{"compound": "tetragonal Cu7AuP8N16(101) slab", "space_group": "I-4, #82", "method": "r2SCAN", "remark": "may be polar", "surface energy [J/m²]": 1.5}
{"compound": "hexagonal Hf3Al(30-31) slab", "space_group": "P63/mmc, #194", "method": "r2SCAN", "surface energy [J/m²]": 2.0}
{"compound": "cubic ScCoNiSn(111) slab", "space_group": "F-43m, #216", "method": "r2SCAN", "surface energy [J/m²]": 1.9}
{"compound": "rhombohedral Zr2Co17(02-21) slab", "space_group": "R-3m, #166", "method": "r2SCAN", "surface energy [J/m²]": 2.4}
{"compound": "V3GaN", "space_group": "Cmcm", "system": "(130) surface", "method": "PBEsol", "surface energy [J/m²]": 2.0}
{"compound": "orthorhombic Cu3InO6(001) slab", "space_group": "Cmmm, #65", "method": "r2SCAN", "surface energy [J/m²]": 1.1}
{"compound": "orthorhombic HfTiRe(011) slab", "space_group": "Imma, #74", "method": "r2SCAN", "surface energy [J/m²]": 2.6}
{"compound": "hexagonal Pt9Ga3B4(10-10) slab", "space_group": "P-62c, #190", "method": "r2SCAN", "surface energy [J/m²]": 1.4}